r2SCAN+rVV10 gives a surface Ga atom (bonded to 3 N, and to C of the adsorbate; 0.2 Å above the adsorbate-free surface's top heavy atom) beside reacted Pt(MeCp)Me3 (split into C8H13Pt (on Ga and N) and CH3 (on Ga)) on clean GaN(10-10) (1.01 nm⁻² coverage) (remark: other products may be lower) a shortest Ga–N bond length of 1.96 Å, a longest Ga–N bond length of 2.03 Å and a bond length between surface Ga and adsorbate C of 1.97 Å.
DD-r2SCAN gives arsenic replacing silicon next to vanadium replacing silicon in 4H-SiC (on a hexagonal Si lattice site and a quasi-cubic Si lattice site, respectively, total spin moment 0 μB in the +2 charge state and 1 μB in the +1 charge state) (remark: the pair isn't bound at some charges; such values missed their lab check) an emission FWHM at 0 K for electron capture in charge state +2 of 0.40 eV.
ωB97X-D3(BJ) predicts that the transition structure for RhHCl2(CO)3 formation from RhH(CO)3 and Cl2 by gas-phase oxidative addition (on the S = 0 spin surface) (remark: spin-contaminated) has a magnitude of ν_imag of 1756 cm⁻¹, a Hirshfeld charge of the first reactant fragment of 0.07 e and an absolute value of the total spin population summed over the first reactant's atoms of 0.28.
DFT (r2SCAN) predicts that a Ga atom (bonded to 5 O; 2.92 Å from the defect) at an O vacancy holding one H (charge -1; as H on metal; the missing O was bonded to 3 Ga; nearest metals Ga at 1.5 Å, Ga at 1.7 Å, Ga at 2.0 Å, Ga at 3.1 Å and Ga at 3.3 Å) in amorphous Ga2O3 (remark: such values missed their lab check; a learned potential made the glass; metals trap two of the electrons) has a NQCC C_Q for Ga-71 of -16.3 MHz and an asymmetry ηQ of the quadrupole coupling tensor of 0.29.
r2SCAN+rVV10 gives aluminum- and chlorine-doped TiO2 anatase (1 Al in place of titanium and 1 Cl in place of oxygen in 16 formula units) (most stable configuration found, fully relaxed cell, P1 symmetry, ideal anatase axes with a ≤ b) (remark: this method missed its lab check; the cell is polar, so this may be a frozen ferroelectric's response) a ratio of the soft-mode dielectric strength to the ionic permittivity along a of 0.27.
HSE06 on r2SCAN geometries predicts that an O atom (bonded to 2 In and 1 Ga; 3.62 Å from the defect) at an O vacancy holding one H (charge -1; as H on metal; the missing O was bonded to 2 In and 2 Zn; nearest metals In at 1.7 Å, In at 2.1 Å, Zn at 2.3 Å, Zn at 2.3 Å and In at 3.2 Å) in amorphous In-Ga-Zn oxide (In:Ga:Zn = 4:2:3) (remark: such values missed their lab check; a learned potential made the glass; metals trap two of the electrons, and in HSE06 such forms are almost never as stable as charge +1) has a NQCC C_Q for ¹⁷O of -3.74 MHz.
DFT (PBEsol) gives Cr migration by the interstitial mechanism in CaF2 [Fm-3m] (path: the lowest for long-range travel, charge +1) (remark: depends on the cell's size; the supercell may bias an open shell's anisotropy; not checked against measurements) a minimum eigenvalue of ΔPij = Pij(saddle) − ⟨Pij(ground state)⟩, averaged over orientations, P being the elastic dipole tensor (positive for expansion) of 0.4 eV, an intermediate principal component of the activation elastic dipole, saddle point minus orientation-averaged ground state (positive if it expands the crystal) of 7.1 eV and a max. principal value of the migration dipole tensor, transition state minus orientational average of the ground state (> 0 for expansion) of 13.4 eV.
DFT (r2SCAN) predicts that an O atom (bonded to 1 In and 3 Zn at 2.00 to 2.11 Å) in amorphous In-Ga-Zn oxide (In:Ga:Zn = 5:1:6) (defect-free, quenched sample 5) (remark: such values missed their lab check; a learned potential made the glass) has a NQCC C_Q for ¹⁷O of 1.09 MHz and an asymmetry ηQ of the quadrupole coupling tensor of 0.87.
r2SCAN+rVV10 gives a Ga atom (in C2H7GaN; bonded to N and C, and to 2 O of the surface) of the adsorbed product of the step O-GaEt2* + NH3 → O-GaEt(NH2)* + C2H6 (earlier: GaEt3 binds at O-H and loses Et as C2H6) on α-cristobalite SiO2(101) surface with 4.9 single silanol groups per nm² (0.61 nm⁻² coverage) (remark: the product may have lower forms) a bond distance R(Ga–N) of 1.90 Å, a bond distance R(Ga–C) of 1.95 Å, a minimum adsorbate–substrate bond length d(Ga–O) of 1.85 Å, a longest Ga–O(surf) bond length of 2.14 Å and a height relative to the topmost heavy atom of the surface before adsorption of 0.9 Å.
r2SCAN molecular dynamics gives the recoil ejection of AlF2 from the surface of rearranged form of amorphous Al2O3 with F, then modified (O replaced by 2 F: 0.9 per nm²) (1.11 nm² cell, 0 K, one simulation of a 15.64 eV kick along the outward normal to the whole AlF2 unit, which is anchored by 2 Al-O bonds and whose Al sits 1.32 Å below the top atom) (remark: a learned potential made the glass) an instantaneous restoring force experienced by the AlF2 moiety at time 67.79 fs of 4.09 eV/Å, an instantaneous restoring force experienced by the AlF2 moiety at time 86.89 fs of 3.30 eV/Å and an instantaneous restoring force experienced by the AlF2 moiety at time 113.53 fs of 1.18 eV/Å.
PBE0-D3(BJ)/SMD//B3LYP-D4 predicts that the wet-etch step in which HCl in water breaks the Sn-O bond of the SnO2 cluster model Sn(OH)2F-OSn(OH)3 (reactants plus 3 explicit H2O, preformed etchant complex conc. 1 M, incoming group attaches to the metal first) (remark: this method missed its lab check; includes the metal's uptake of water; the metal may hold too few waters; forms with a further bridge, which can be much lower, were left out) has a complexation free energy at 25 °C (reactant complex minus separated reactants) of -84.7 kJ mol⁻¹, a Gibbs energy of activation Δ‡G for TS1 measured from the isolated reactants (formation of the Sn-Cl bond, 25 °C) of -65.2 kJ mol⁻¹, a ΔG(separated reactants → intermediate) at 25 °C, with the bond still intact and a new ligand other than water on the metal of -127.0 kJ mol⁻¹, a ΔG(isolated reactants → transition state 2) for cleavage of the Sn–O bond at 25 °C of -80.8 kJ mol⁻¹ and a ΔG(separated reactants → product complex) at 25 °C of -104.0 kJ mol⁻¹.
r2SCAN+rVV10 with PBEsol's Born charges and ε∞ gives perovskite SrZrO3 with 2 In for Zr and 1 O vacancy in 8 formula units (lowest arrangement found, stress-free, space group Pm, pseudocubic axes a ≤ b ≤ c, single domain at 0 K and fixed strain) (remark: this method missed its lab check) an average static permittivity ⟨εs⟩ of 27.4, a zero-frequency relative permittivity along a of 30.7, a total (electronic + ionic) dielectric constant along b of 25.8 and a static dielectric constant along c of 25.7.
DD-PBE0 on HSE06 geometries gives B on Al's site next to Zr on Al's site in wurtzite AlN [P63mc] (charge -1, spin 1, about Cs symmetry, nucleus: N with 1 B at 1.45 Å, 2 Al at 1.91 Å and 1 Zr at 2.13 Å, 2.13 Å from the atom with the most spin) (remark: sensitive to the k-mesh) an isotropic hyperfine parameter A_iso of ¹⁴N of 9.68 MHz, a dipolar hyperfine coupling T of ¹⁴N (A∥ = A_iso + 2T) of 1.22 MHz and a Voronoi spin population of the atom of 0.080 electrons.
RPBE gives a lone Ru adatom on a double pseudomorphic Ag layer supported on Ru(0001) (remark: not checked against measurements; the adatom is metastable, as it's lower once it enters or rearranges the surface; the added element's arrangement is assumed) an E_exch, barrier for swapping with a top-layer atom of 0.000 eV.
PBEsol on r2SCAN geometries gives osmium replacing nickel (OsNi) in trigonal Ni2Al3 [P-3m1, no. 164] (element-rich limits at μi = μi(pure element) or where a vacancy formation energy reaches zero, other compounds neglected) (remark: not checked against measurements) a defect formation energy of dissolved Os, Ni-rich chemical potentials, bulk Os reference of 1.18 eV and a defect formation energy of dissolved Os, Al-rich chemical potentials, bulk Os reference of -0.38 eV.
DFT (r2SCAN) gives tantalum hopping between interstitial positions in tetragonal IrO2 [P42/mnm, no. 136] (remark: a structure wasn't relaxed in its final electronic state) a Bader charge on Ta at the saddle point of 2.44 e, a μ(Ta) at the transition state of 0 μ_B, a defect relaxation volume in the saddle-point configuration of 18.0 Å3, a d_min(Ta-O) at the TS of 1.98 Å and a d_min(Ta-Ir) at the TS of 2.54 Å.
RPBE//r2SCAN+rVV10 predicts that the reaction Zr* + F* + Si(CH3)3(OCH3)(g) → Zr(OCH3)* + SiF(CH3)3(g) at a top Zr atom (originally bonded to 6 F) on amorphous ZrF4 model (periodic surface cell, 1.39 nm² in area) (remark: not checked against measurements; one site of one small amorphous model) has a ligand uptake energy (negative = exothermic) of -0.47 eV.
transition-state theory on rev-vdW-DF2//r2SCAN+rVV10 gives the reaction W(CO)6 → W(CO)5* + CO* (dissociative adsorption) on Ag(111) clean surface (slab model with a 1.15 nm² lateral cell) (remark: r2SCAN+rVV10 missed its lab check on barriers) a log10[k(300 °C)/s⁻¹], starting from the adsorbed state of 3.2 and a log10[k(400 °C)/s⁻¹], starting from the adsorbed state of 4.6.
hybrid DFT (HSE06) gives calcium replacing aluminum (CaAl) in monoclinic ordered Sc0.125Al0.875N [Cm, no. 8] (chemically ordered alloy, 2a site, 4 N neighbors, mean bond length 1.91 Å, elemental reservoirs) (remark: not checked against measurements) a defect formation enthalpy with the Fermi energy at midgap of 2.50 eV, an equilibrium charge state for a mid-gap Fermi level of -1 e, a ΔEf(q = +1) with the Fermi energy at the VBM of 3.68 eV, a ΔEf(q = 0) with the Fermi energy at the VBM of 4.13 eV and a ΔEf(q = -1) with the Fermi energy at the VBM of 5.17 eV.
r2SCAN+rVV10 predicts that the reaction O-H* + AlMe3 → O-AlMe2* + CH4 (first ligand exchange) on hydroxylated wurtzite ZnO (10-10) with terminal OH, bridging OH and H2O densities of 3.0, 3.0 and 3.0 nm⁻² respectively (slab model with a 1.34 nm² lateral cell) (remark: this method missed its lab check on barriers) has an activation barrier relative to the adsorbed state of 0.53 eV, a saddle-point energy relative to the separated reactants of -1.08 eV and an activation energy of the reverse reaction starting from the adsorbed products of 2.28 eV.
TASK gives O vacancy with added F near the amorphous ZrO2/amorphous Al2O3 interface (z = 0.1 Å into amorphous Al2O3, with z = 0 at interface 1) (remark: one site in one model; one charge is only metastable; the glass itself may hold the carrier; includes a wider rearrangement of the stack; involves a charge at which the stack's own anions bond to each other; the same calculation in HSE06 missed its lab check) a +3/+2 CTL referenced to the VBM of amorphous ZrO2 of -0.47 eV.
PBEsol ΔSCF on r2SCAN+rVV10 geometries gives a C atom (in C11H24N3Zr; bonded to 3 H, N and Zr) of reacted ZrCp(NMe2)3 (turned into C11H24N3Zr (with H from the slab, on Hf and O)) on hydroxylated monoclinic HfO2(001) surface (7.6 bridging OH/nm²) (0.95 nm⁻² coverage) (remark: its lab check passed, but had no case like this; other products may be lower) a BE(C 1s) relative to E_vac of the surface prior to adsorption (single-line experimental calibration) of 290.12 eV.
LAK on r2SCAN geometries predicts that an O atom (bonded to 1 In, 1 Ga and 1 Zn; 2.72 Å from the defect) at an O vacancy (charge 0; the missing O was bonded to 1 In, 2 Ga and 1 Zn; nearest metals In at 1.6 Å, Ga at 1.6 Å, Ga at 2.7 Å, Zn at 3.1 Å and Ga at 3.2 Å) in amorphous oxide with a metal composition of In:Ga:Zn = 3:2:1 (remark: such values missed their lab check; a learned potential made the glass; the structure isn't a minimum in HSE06) has a NQCC C_Q for ¹⁷O of 5.34 MHz.
LAK on r2SCAN geometries gives a Ga atom (bonded to 4 O; 3.30 Å from the defect) at interstitial H (charge -1; as H on metal; nearest metals Zn at 1.7 Å, Zn at 1.8 Å, Zn at 1.9 Å, Zn at 2.6 Å and Zn at 3.3 Å) in amorphous gallium-zinc oxide (1:2 Ga:Zn) (remark: such values missed their lab check; a learned potential made the glass; usually not the lowest form at this charge) a NQCC C_Q for Ga-71 of -16.9 MHz.
r2SCAN + T-matrix predicts that interstitial aluminum (Al_i) in rhombohedral ZnInGaO4 [R3m, no. 160] (ordered structure, +3 charge state) (remark: not checked against measurements; the defect's scattering is probably a little low; a charged defect's resonance can depend on the cell's size; the real, disordered material conducts heat much less well) has a lowest frequency of resonant phonon scattering, identified from phase shifts, sharp or broad of 1.6 THz.
hybrid DFT (HSE06) gives arsenic replacing oxygen (AsO) in baddeleyite (ZrO2) (at the O site with 3 Zr neighbors (average distance 2.09 Å), spin moment 1 μB in the +2 charge state and 0 μB in the +1 charge state) (remark: it has rearranged away from the named sites; one charge is never the lowest (negative U); the host also self-traps holes; such energies were too low in their lab check) a vertical photoluminescence energy for hole capture at charge +1 of 1.71 eV and a vertical absorption energy for exciting a valence band electron to the defect at charge +2 of 3.66 eV.
r2SCAN on HSE06 geometries predicts that the aluminum–aluminum complex (AlSi–AlSi) in orthorhombic Si2N2O [Cmc21, no. 36] (charge 0, spin 1, about C1 symmetry, nucleus: Al with 1 O at 1.70 Å and 3 N at 1.81 to 1.87 Å, part of the defect, 1.87 Å from the atom with the most spin) has a quadrupole coupling constant CQ(²⁷Al) of 5.76 MHz and a Voronoi spin population of the atom of -0.005 electrons.
DFT (PBEsol) gives Ga at the Σ5 (210)[001] symmetric tilt grain boundary in bcc Mo (one solute atom per 0.89 nm²) (remark: the same calculation in r2SCAN missed its lab check) a min E_seg vs. substitutional solute in bulk Mo (E_seg < 0: segregation favored) of -0.60 eV.
PBEsol on r2SCAN geometries predicts that In on N's site in Ta4N5 [I4/m] (the lowest of the inequivalent sites, rich limits set by the pure elements or spontaneous vacancies, ignoring other compounds) (remark: not checked against measurements) has a defect formation energy of dissolved In, Ta-rich chemical potentials, bulk In reference of 3.82 eV and a defect formation energy of dissolved In, N-rich chemical potentials, bulk In reference of 6.09 eV.
r2SCAN-D4/SMD//B3LYP-D4 gives the aqueous cleavage of the Si-N bond of Si(OSi(OH)3)(OH)2-NHSiH3 (a cluster model of nitride with silica on it) by OH⁻ with N(CH3)4⁺ (microsolvated by 3 additional H2O, c(preassociated etchant) = 1 mol/L, associative path) (remark: this method missed its lab check; in ωB97M-V/SMD it lies below a neighboring minimum, so is no barrier from that side) a free energy at 25 °C of the third activated complex (cleavage of the Si-N bond) with the separated reactants taken as zero of -7.5 kJ mol⁻¹.
LAK on r2SCAN geometries gives an O atom (bonded to 2 Ga and 1 Zn; to 2 Ga and 2 Zn without the defect; 2.27 Å from the defect) at an O vacancy holding two H (charge 0; as two H on metals; the missing O was bonded to 1 In, 2 Ga and 1 Zn; nearest metals Ga at 1.7 Å, Zn at 1.8 Å, In at 2.2 Å, Ga at 3.1 Å and In at 3.7 Å) in amorphous oxide with a metal composition of In:Ga:Zn = 2:1:1 (remark: such values missed their lab check; a learned potential made the glass) a NQCC C_Q for ¹⁷O of 4.67 MHz.
r2SCAN+rVV10 gives CoCp(CO)2 adsorbed on fluorinated anatase TiO2(101), with 5.2 terminal F and 5.2 bridging F per nm² (non-dissociative adsorption, θ = 0.86 nm⁻²) (remark: the gap nearly closes, so it's sensitive to the cell and method) a shortest Co_ads–F_surf bond distance of 2.24 Å, a largest Δr(Co–C) upon adsorption of 0.084 Å, a largest change in C-C bond length on adsorption of 0.037 Å and a largest Δr(C–O) upon adsorption of -0.018 Å.